Crystal  System  Functional  net magnetic moment μ [μB/atom]
manganese aluminium boride MAB phase  biaxially strained by +3% in the (001) plane  r²SCAN+rVV10  0.29